{"compound": "Ge3Te2O12", "space_group": "R-3", "method": "hybrid DFT (HSE06)", "volume [A^3/atom]": 14.2}